We ran LAK on r2SCAN geometries on a Zn atom (bonded to 4 O; 2.42 Å from the defect) (the lower in coupling of 2 such) at interstitial H (charge +1; as a hydroxyl; nearest metals In at 2.3 Å, Zn at 2.4 Å, Zn at 2.4 Å, Ga at 2.7 Å and In at 2.8 Å) in amorphous phase of InGaZnO4 (3 K/ps quench) (remark: such values missed their lab check; a learned potential made the glass; includes a lasting rearrangement of the glass; the sign means little, as η is near 1) and found that its quadrupole coupling C_Q of ⁶⁷Zn is 22.6 MHz.